First-principles data

1. intermetallic ZrMo₂ in I4₁/amd, v_Zr⁰ defect, biaxial ε_∥ = -0.8% on (001), 24 atoms/cell: r2SCAN DOS near E_F (about ±0.4 eV) 0.796 states/eV per atom
2. (110) zinc blende Si₀.₅Ge₀.₅ surface, slab thickness 21.8 Å, H-passivated: PBE IP 4.45 eV
3. As₂Ga₃P in P3m1, P_Ga⁰ defect (site 3 of 6), supercell size: 36 atoms: TASK net magnetic moment of the simulation cell (spin only) 0.000 μ_B, maximum atom-resolved spin moment 0.000 μ_B
4. Al₃As₂Sb in I4̄m2: r2SCAN calculated band-gap energy 1.49 eV
5. (100) SiTeZr surface in P4/nmm, 9.2-Å-thick slab: PBEsol calculated band-gap energy 0.00 eV
6. α-Ga2O3 in R-3c, (0001) surface, 9.0 Å film: optB86b-vdW IP 7.14 eV
7. GaAl₂As₃ (gallium aluminum arsenide) in Imm2, (100) slab, 4.0-Å-thick slab: PW91 calculated band-gap energy 1.86 eV
8. CsHfBr₃ (cesium hafnium bromide) in P6₃/mmc: PET-OMat-S (machine-learned potential) bulk elastic modulus 15 GPa
9. ordered Sn₀.₅Ge₀.₅ in P6₃/mmc: PBEsol DOS near E_F (about ±0.2 eV) 0.495 states/eV per atom
10. Ta2C, (11-20) film, about 8 Å thick: PBEsol WF 3.96 eV
11. CGe₄Si₃ in Pm: r2SCAN DOS near E_F (about ±0.4 eV) 0.115 states/eV per atom
12. Co₃Fe₃Ni₃PdPt₂ in Pm: PBEsol volume 11.9 Å^3/atom